BiMgScSe₄ (P2/m, monoclinic) | r2SCAN+rVV10 | density 5.76 g/cm³ | energy above competing phases 85 meV/atom | cohesive energy 3.97 eV/atom
CaPd₄Sb₂(211) slab (P4₂/mnm, tetragonal) | RPBE | adsorption energy of H by RPBE -0.28 eV | adsorption energy of O by RPBE 0.35 eV | adsorption energy of H less that of O by RPBE -0.63 eV
SrGa₂Sb₂O₇ (R32, rhombohedral) | r2SCAN+rVV10 | formation energy -2.05 eV/atom
YZrZn17 (R3m) | DFT (r2SCAN) | density 7.50 g/cm³ | energy above competing phases 3 meV/atom | cohesive energy 2.07 eV/atom | states at Fermi level 0.18 per eV per atom
Na₂ZnSiS₄ (I-4, tetragonal) | hybrid DFT (HSE06) | formation energy -1.07 eV/atom
V₃Zn₂N (P4₁32, cubic) | DFT (r2SCAN) | formation energy -0.65 eV/atom
Ca7Cu16SnS16 (P-3m1), (01-12) surface | DFT (r2SCAN) | surface energy 0.45 J/m2
Ca₃Sn₂O₇ (Cmc2₁, orthorhombic) | r2SCAN0 | magnetic moment 0.00 μB/atom
CsBaVSe4 (P21/m) | r2SCAN+rVV10 | bulk modulus 19 GPa
Hf3GaC (Cmcm), (010) surface | DFT (r2SCAN) | adsorption energy of H by r2SCAN -1.29 eV
La₂Rh₂Zn (C2/c, monoclinic) | DFT (r2SCAN) | bulk modulus 86 GPa
Dy₂O₃ (Ia-3, cubic), no spin | r2SCAN+U | formation energy -4.00 eV/atom [expt.: Dy2O3 (Ia-3): formation enthalpy -445.2 kcal/mol (298 K)]
PrTi₆Sb₇O₂₄ (P1, triclinic) | HSE06 with spin-orbit coupling where it matters, over all directions (remark: without spin-orbit coupling) | electron effective mass 2.59 m_e
Sr4Hf3GeO12 (P-1) | an optimally tuned hybrid with spin-orbit coupling | theoretical band gap 6.63 eV
Ce₂Si₂O₇ (P2₁/c, monoclinic) | hybrid DFT (HSE06) | theoretical band gap 4.35 eV
Mn₁₃Fe₃ (Amm2, orthorhombic) | DFT (r2SCAN) | shear modulus 55 GPa | Young's modulus 137 GPa